Simulation summary

crystal & symmetry & system & method & remark & result \\
\hline
niobium replacing one titanium atom 4.2 Å below the silicon-terminated (021) face of C49-TiSi2 & - & axes a < c < b & r2SCAN+rVV10 on rescaled rev-vdW-DF2 geometries & the same calculation in rev-vdW-DF2 missed its lab check on pure metals; the real surface would probably be partly covered by its own adatoms & substitution energy (Nb taken from solid Nb, Ti returned to solid Ti) 0.19 eV; segregation energy (from the like site 4.5 Å deep, negative if this site is favored) -0.07 eV \\
single interstitial Nb atom in a-TaC & - & optimized from starting points in the largest free-volume pockets, avg. over sites & DFT (r2SCAN) & this method missed its lab check; a learned potential made the glass; an estimate, as the glass settled further at some sites; the glass settled further at some sites; other atoms move most in some hops; single hops understate the barrier to diffusion & solution energy at the easiest hop's saddle (against bulk Nb) 0.86 eV \\
clean (110) surface of InAs & - & C atom (in C2H6N; bonded to 3 H and N; one of 2 alike) of the adsorbed product of the step Hf(NMe2)4 → Hf(NMe2)3* + NMe2*, adsorbed at an areal density of 0.64/nm² & PBEsol ΔSCF on r2SCAN+rVV10 geometries & its lab check passed, but had no case like this; the product may have lower forms & core-level C 1s binding energy (from the vacuum level of the adsorbate-free surface, calibrated to one measured line) 289.39 eV \\
F⁻-induced rupture of the Si–Si bond in the model silicon cluster SiH2F-SiH3 in water with NH4⁺ present & - & 3 extra explicit H2O, [preassociated etchant] = 1 M, associative mechanism & DLPNO-CCSD(T)/CBS//B3LYP-D4 plus ωB97M-V/SMD solvation & this method missed its lab check; no saddle was found, so a constrained structure stands in for it & Gibbs energy of the first transition state relative to the separated reactants (Si-F forms, 25 °C) 30.5 kJ/mol \\
monoclinic zirconia & - & Te dopant on an O site, charge +1, spin 1/2, on the O site with 3 Zr at a mean 2.09 Å, about C1 symmetry, nucleus: O with 4 Zr at 2.18 to 2.30 Å and 1 O at 2.51 Å, 2.88 Å from the atom with the most spin & r2SCAN on HSE06 geometries & this charge is never the stable one; the sign means little, as η is near 1 & quadrupole coupling eQVzz/h of ¹⁷O -0.69 MHz \\
elementary step Ir(CH2CHCH2)3* → Ir(CH2CHCH2)2(CH2CHCH)* + H* on NH-covered Ir(111) with 5.6 preadsorbed NH per nm² & - & in-plane cell area 1.61 nm² & harmonic transition-state theory on optB88-vdW//rev-vdW-DF2 & the same calculation in rev-vdW-DF2 missed its lab check on clean surfaces' barriers; the layer has a lower arrangement that the search missed; the search may have missed a lower arrangement of the layer; may be too fast, as any rise to the separated fragments isn't counted & log10 of the forward rate constant in s⁻¹ (200 °C) 4.8; log10 of the forward rate constant in s⁻¹ (300 °C) 6.2; log10 of the forward rate constant in s⁻¹ (400 °C) 7.2; log10 of the reaction probability per collision from the gas (300 °C, if the layer doesn't block it) -3.6 \\
Hf0.5Zr0.5O2/SiO2 on Si(001) & - & O vacancy (charge 0; 0.8 Å into the amorphous SiO2 from the SiO2/Hf0.5Zr0.5O2 interface nearest the channel's lower face; nearest its centre are O at 0.8 Å, Si at 2.1 Å and Hf at 2.2 Å) in a stack & PBEsol on HSE06 geometries & atoms' shifts narrowly missed their lab check; one small model of the interface; atoms move off their sites & initial-state O 1s binding-energy shift caused by the defect (one atom 2.8 Å from the defect's centre, the lower in value of 2 sorts there) -0.19 eV; initial-state O 1s binding-energy shift caused by the defect (one atom 2.8 Å from the defect's centre, the higher in value of 2 sorts there) -0.10 eV; initial-state O 1s binding-energy shift caused by the defect (one atom 2.9 Å from the defect's centre) -0.01 eV; initial-state O 1s binding-energy shift caused by the defect (one atom 3.0 Å from the defect's centre, the lower in value of 2 sorts there) -0.32 eV; initial-state O 1s binding-energy shift caused by the defect (one atom 3.0 Å from the defect's centre, the higher in value of 2 sorts there) 0.11 eV; initial-state O 1s binding-energy shift caused by the defect (one atom 3.3 Å from the defect's centre, the lower in value of 2 sorts there) -0.04 eV \\
the reaction Ni(CH2CHCH2)(Cp)* → Ni(cyclo[CCHCHCHCH])(CH2CHCH2)* + H* on Ni-terminated δ-Ni2Si(100) (axes b < a < c) & - & - & rev-vdW-DF2 & this method missed its lab check; an adsorbate's ring lies on the surface, and has nearly left its metal; close to its periodic image, so may depend on the cell's size; the barrier may be too low, as DFT didn't follow the whole path & activation barrier from the adsorbed reactant 1.43 eV \\
amorphous HfO2 on amorphous InGa3Zn2O8 & - & Ga vacancy with added H (charge +1; spin moment 1 μB; 1.4 Å into the amorphous InGa3Zn2O8 from the interface; nearest its centre are In at 0.9 Å, O at 1.3 Å and H at 1.9 Å) in a stack & PBEsol on HSE06 geometries & atoms' shifts narrowly missed their lab check; one small model of the interface; includes a wider rearrangement of the stack; atoms move off their sites; the passivant doesn't stay bonded at the defect & initial-state In 3d binding-energy shift caused by the defect (one atom 0.9 Å from the defect's centre) 0.06 eV; initial-state O 1s binding-energy shift caused by the defect (one atom 1.3 Å from the defect's centre) 1.37 eV; initial-state O 1s binding-energy shift caused by the defect (one atom 2.0 Å from the defect's centre) 0.37 eV; initial-state O 1s binding-energy shift caused by the defect (one atom 2.4 Å from the defect's centre, the lower in value of 2 sorts there) 0.13 eV; initial-state O 1s binding-energy shift caused by the defect (one atom 2.4 Å from the defect's centre, the higher in value of 2 sorts there) 2.81 eV; initial-state O 1s binding-energy shift caused by the defect (one atom 2.5 Å from the defect's centre) -0.64 eV \\
gaseous TiCp(OH) & - & name: (cyclopentadienyl)(hydroxo)titanium & G0W0@ωB97X-D3(BJ)//ωB97X-D3(BJ) & not checked against measurements & binding energy of occupied level 7 (counted from the highest, with levels of like energy grouped) 13.7 eV; binding energy of occupied level 8 (counted from the highest, with levels of like energy grouped) 15.8 eV; binding energy of occupied level 9 (counted from the highest, with levels of like energy grouped) 17.6 eV; binding energy of occupied level 10 (counted from the highest, with levels of like energy grouped) 18.1 eV; binding energy of occupied level 11 (counted from the highest, with levels of like energy grouped) 22.6 eV; binding energy of occupied level 12 (counted from the highest, with levels of like energy grouped) 27.0 eV \\
hexagonal lanthanum oxide & P-3m1, no. 164 & defect pair of a Si dopant on a La site and an Y dopant on a La site, charge 0, spin 1/2, about Cs symmetry, nucleus: La with 7 O at 2.35 to 2.76 Å, 3.98 Å from the atom with the most spin, mean of 2 alike & DD-PBE0 on HSE06 geometries & this charge is never the stable one; the isotropic part lacks core polarization & isotropic ¹³⁹La hyperfine coupling a 25.6 MHz; axial ¹³⁹La hyperfine coupling b (A∥ = a + 2b) -0.45 MHz \\
uncovered (0001) face of ruthenium & - & band of the C-H stretch of CH bonded to two C and O (one mode per cell) at the reacting site after the step AlMe2(OiPr) → AlMe(OiPr)* + Me*, in-plane cell area of 1.0 nm² & rev-vdW-DF2 & the product may have lower forms & mean length of the stretching bonds 1.115 Å \\
NiCl2(10-14) slab with one more NiCl2 unit & - & reaction Ni* + 2 Cl* + 2 PEt3(g) → NiCl2(PEt3)2(g) at the added Ni atom (originally bonded to 4 Cl), surface area of 1.44 nm² per cell & HSE06-D3(BJ)//r2SCAN+rVV10 & not checked against measurements; another spin state is close in energy & overall reaction energy per atom removed -1.73 eV \\
polar orthorhombic (Pca21) HfO2 with La on 6.25% of the cation sites and compensating vacancies on 1.56% of the O sites, with the dopants filling adjacent cation planes in turn, normal to the polar phase's b axis & - & cell and ions relaxed to zero stress, Hf30La2O63 cell, single-domain state, 1 along the long axis, 3 along P measured from the fluorite phase & DFT (PBEsol) & not checked against measurements & piezoelectric constant e33 -1.60 C/m²; piezoelectric constant e31 -1.83 C/m²; piezoelectric constant e32 -1.46 C/m²; piezoelectric constant e15 -0.36 C/m²; piezoelectric constant e24 0.61 C/m² \\
Ge(111) terminated with one H per outermost Ge atom & - & etch step (*Ge)2GeI2 + I2(g) → (*Ge)GeI3 + *GeI (I2 breaking the Ge-Ge back bond; once the site has reacted with 1 HI), surface area of 1.25 nm² per cell & RPBE//r2SCAN+rVV10 & not checked against measurements & adsorption energy before reaction (negative if bound) 0.00 eV \\
monoclinic (P21/c) HfO2 with La on 12.5% of the cation sites, Si on 6.25% of the cation sites and compensating vacancies on 3.12% of the O sites & - & stress-free, one quasi-random Hf26La4Si2O62 cell & r2SCAN+rVV10 & not checked against measurements; a more distorted form of the stress-free monoclinic phase is lower & Hill bulk modulus 162 GPa; Hill shear modulus 75 GPa \\
α-cristobalite SiO2(101) with 4.9 single silanols per nm² & - & band of the bend of OH bonded to Si (mixed with the Si-O stretch of OH bonded to Si; one mode per cell) at the reacting site after the step O-H* + Hf(MeCp)2Me(OMe) → O-Hf(MeCp)2Me* + MeOH, 1.6 nm² cell & DFT (PBEsol) & not checked against measurements; the product may have lower forms; rough, from few k-points & infrared intensity (per cell, summed over both in-plane directions) 180 km/mol \\
Ti2CN & I41/amd & Fe on Ti's site, an ordered alloy & DFT (r2SCAN) & - & Bader charge of Fe 1.21 e; magnetic moment of Fe 3.27 μB; relaxation volume -0.2 Å³; shortest Fe-C distance 2.05 Å; shortest Fe-N distance 2.20 Å \\
decomposition of C2H2* to CHC* and H* on the Sc/Si-terminated (010) surface of ScSi indexed with c < a < b & - & - & harmonic transition-state theory on rev-vdW-DF2 & this method missed its lab check on barriers & log10 of the forward rate constant in s⁻¹ (200 °C) 5.2; log10 of the forward rate constant in s⁻¹ (300 °C) 6.7; log10 of the forward rate constant in s⁻¹ (400 °C) 7.8; log10 of the backward rate constant in s⁻¹ (300 °C, per site at unit coverages) 6.2; log10 of the reaction probability per collision from the gas (300 °C) 0.0 \\
Be-doped antipolar orthorhombic Pbca ZrO2 with 3.12% Be on the cation sites and 1.56% charge-compensating O vacancies on the O sites & - & -2% biaxial strain relative to the polar phase's (001) plane, lowest-energy orientation for this phase, one Zr31BeO63 SQS cell & HSE06 on r2SCAN+rVV10 geometries & not checked against measurements & energy relative to the polar Pca21 film -32.1 meV per formula unit \\
O interstitial near the amorphous HfO2/amorphous In2O3 interface & - & 1.7 Å into the amorphous HfO2 from interface 2, bonded to 2 In + 1 O at charge +2, bonded to 2 Hf + 1 In at charge -2, Fermi level at the VBM of amorphous In2O3, against O2 molecules & HISS & one site in one model; not converged with the cell's size; its depth differs with its charge; not checked against measurements & formation energy (charge +2) -3.18 eV \\
amorphous Ta2O5 with 4.7×10¹⁴ OH/cm² & - & reaction O-H* + O-AlCl2* → (O)2AlCl* + HCl (later ligand exchange; following O-H* + AlCl3 → O-AlCl2* + HCl; the grafted Al is bonded to one O and two OH of the surface), A = 1.27 nm² per surface cell & transition-state theory on HSE06-D3(BJ)//r2SCAN+rVV10 & r2SCAN+rVV10 missed its lab check on barriers; one patch of a glass that a learned potential made; the products lie above the transition state & log10 of the rate constant of crossing the barrier in s⁻¹ (100 °C) -0.7; log10 of the rate constant of crossing the barrier in s⁻¹ (200 °C) 2.2; log10 of the rate constant of crossing the barrier in s⁻¹ (300 °C) 4.1; log10 of the rate constant of crossing the barrier in s⁻¹ (400 °C) 5.5 \\
reactant complex of the gas-phase ligand exchange Ti(CH3)2Cp2 + AlCl3 → Ti(CH3)Cp2Cl + Al(CH3)Cl2 & - & total electron spin 0 & ωB97X-D3(BJ) & - & Al-C distance (bond that the reaction forms) 2.11 Å; Al-C Mayer bond order (bond that the reaction forms) 0.62 \\
gas-phase dissociation S(OiPr)2⁻ → S(OiPr)⁻ + OiPr & - & - & ωB97M-V//ωB97X-D3(BJ) & not checked against measurements & dissociation energy at 0 K 1.21 eV \\
RuSi & Pm-3m & dissolved Mn, rich limits set by the pure elements or spontaneous vacancies, ignoring other compounds & PBEsol on r2SCAN geometries & the same calculation in r2SCAN missed its lab check; may not be converged with the cell's size; this route is in doubt & equilibrium activation energy of diffusion by Si vacancies, from its most stable site (Ru-rich) 3.49 eV; equilibrium activation energy of diffusion by Si vacancies, from its most stable site (Si-rich) 6.25 eV \\
gaseous AlMe2(NC4H8) & - & name: dimethyl(pyrrolidino)aluminium & ωB97X-D3(BJ) & - & Al-C distance (center to ligand) 1.954 Å; Al-N distance 1.776 Å; C-Al-C angle 125 degrees; C-Al-N angle 117 degrees \\
N on O's site near the interface of Al2O3 on Al0.25Ga0.75N(0001) & - & 2.9 Å into the amorphous Al2O3 from interface 2, the N face, (000-1), of Al0.25Ga0.75N against Al2O3, at a site bonded to 3 Al & HISS & one site in one model; not converged with the cell's size; its depth differs with its charge; the same calculation in HSE06 missed its lab check & effective correlation energy U (charge +1) -1.89 eV \\
reaction HCO* → CH* + O* on Al-terminated D023-ZrAl3(110) & - & - & harmonic transition-state theory on rev-vdW-DF2 & this method missed its lab check on barriers & log10 of the forward rate constant in s⁻¹ (200 °C) 10.7; log10 of the forward rate constant in s⁻¹ (300 °C) 11.2; log10 of the forward rate constant in s⁻¹ (400 °C) 11.5; log10 of the backward rate constant in s⁻¹ (300 °C, per site at unit coverages) -6.7 \\
α-AlF3(11-20) slab & - & reaction Al* + 3 F* + 2 HNMe2(g) → Al vacancy + AlF(NMe2)2(g) + 2 HF(g) at a top Al atom (originally bonded to 5 F), surface area of 1.39 nm² per cell & r2SCAN+rVV10 & this method missed its lab check on which materials etch & overall reaction energy per atom removed 6.29 eV \\
O interstitial near the amorphous HfO2/amorphous InGaZn4O7 interface & - & 1.6 Å into a-HfO2 from interface 2, q = +2: 1 O neighbours, q = -2: 1 Hf + 1 In + 2 Zn neighbours & hybrid DFT (HSE06) & one site in one model; a metastable level; its depth differs with its charge; this method missed its lab check; includes rebonding & vertical level above valence band of amorphous InGaZn4O7 (charge +1 to 0) 3.29 eV; relaxation energy after the vertical transition (charge +1 to 0) 1.34 eV; vertical level above valence band of amorphous InGaZn4O7 (charge 0 to +1) 0.41 eV; relaxation energy after the vertical transition (charge 0 to +1) 1.54 eV; mass-weighted displacement ΔQ between the charge states (+1/0) 6.2 amu^½ Å \\
single Si atom on a pristine freestanding 1H-WSe2 monolayer & - & - & r2SCAN+rVV10 & bonds of the sheet break open; new bonds form within the sheet; a trap on the path costs more to leave; the atom probably desorbs more easily than it passes; assumes that the spin changes freely & zero-point correction to the barrier to pass through the sheet from where it lands 0.03 eV \\
uncovered (110) face of tungsten & - & C atom (bonded to 3 H and N; one of 6 alike) of intact adsorbed HfCp(NMe2)3, adsorbed at an areal density of 0.88/nm² & PBEsol ΔSCF on r2SCAN+rVV10 geometries & not checked against measurements; partly dissociated, with a bond stretched by over 18%; the hole is probably overscreened in this small cell; a charge-transfer final state, so the main line may lie higher & core-level C 1s binding-energy shift (relative to C bonded to 3 H and N in gaseous HfCp(NMe2)3, after adding the adsorbate-free surface's work function) 0.11 eV \\